Computed values

clean (100)-oriented TiN surface, surface Ti atom (bonded to 5 N, and to C of the adsorbate; 0.1 Å below the adsorbate-free surface's top heavy atom) beside the adsorbed product of the step CCTBA → CO* + C11H10Co2O5* (CCTBA dissociates at its Co-C bond), surface coverage 0.86 nm⁻² by r²SCAN on r²SCAN+rVV10 geometries (remark: the product may have lower forms) => ground-state q_Bader(Ti) 1.81 e, QTAIM charge of Ti in the presence of the core hole, including the hole's charge 1.45 e
ZrO2(-111) (monoclinic, clean surface), Ti atom (bonded to 4 Cl, and to O of the surface) of intact adsorbed TiCl4, surface coverage 0.75 nm⁻² by r²SCAN on r²SCAN+rVV10 geometries (remark: less sure, as electrons probably drifted into a level that the hole pulls down) => QTAIM charge of Ti in the presence of the core hole, including the hole's charge 1.83 e, number of electrons gained by the adsorbate on core-hole formation from Bader analysis, which overestimates the charge transfer 0.53
rutile titania (#136), F–vacancy defect pair (F_O–V_O), charge state +3 by r2SCAN => q_Bader(Ti) for one atom 1.7 Å from the defect center 2.27 e, q_Bader(O) for one atom 2.1 Å from the defect center -1.19 e, q_Bader(O) for one atom 2.4 Å from the defect center -1.16 e, q_Bader(O) for one atom 2.5 Å from the defect center -1.18 e, q_Bader(O) for one atom 2.6 Å from the defect center -1.18 e, q_Bader(Ti) for one atom 2.6 Å from the defect center 2.34 e
clean (10-10)-oriented AlN surface, Ti atom (in C6H18N3Ti; bonded to 3 N, and to 2 N of the surface) of the adsorbed product of the step Ti(NMe2)4 → Ti(NMe2)3* + NMe2*, surface coverage 1.08 nm⁻² by r²SCAN on r²SCAN+rVV10 geometries (remark: the product may have lower forms) => ground-state q_Bader(Ti) 2.02 e
orthorhombic iridium monosilicide (IrSi) (#62), Ti diffusion via vacancies, replacing iridium, paired with an iridium vacancy, b the shortest and c the longest axis by r2SCAN => net Bader charge of the Ti atom in the transition state 1.49 e, local magnetic moment on Ti in the transition state 0 μ_B, relaxation volume at the saddle point 0.2 Å³, minimum Ti-Si distance at the transition state 2.49 Å, minimum Ti-Ir distance at the transition state 2.67 Å
pristine (001) facet of C54-type TiSi2, surface Ti atom (bonded to 8 Si, and to Cl of the adsorbate; 0.1 Å above the adsorbate-free surface's top heavy atom; one of 2 alike) beside reacted SOCl2 (split into S (on Si and Ti), O (on Si and Ti) and 2 × Cl (on Ti)), surface coverage 0.64 nm⁻² by r²SCAN on r²SCAN+rVV10 geometries (remark: the thin slab distorts; the surface is metastable, as it has a lower form; other products may be lower) => ground-state q_Bader(Ti) 1.39 e, QTAIM charge of Ti in the presence of the core hole, including the hole's charge 0.98 e, initial-state ΔBE(Ti 2p3/2) range across like atoms (max − min) 0.11 eV
Mo(110)/a-Al2O3/Mo(110) stack with 6.2 extra O atoms per nm², added Ti atom (bonded to 4 O at 1.87 to 2.00 Å and 2 Mo at 3.02 to 3.37 Å; 2.3 Å into the amorphous Al2O3 from the electrode's outer plane) at Ti on Al's site (2.3 Å into the amorphous Al2O3 from the electrode's outer plane) in a stack by r2SCAN (remark: one small model of the interface; the stack has a lower, rebuilt form; includes a wider rearrangement of the stack; atoms move off their sites) => q_Bader(Ti) in the ground state 1.94 e, increase in electron population on the core-hole atom from states within about 1 eV of the Fermi energy 1.18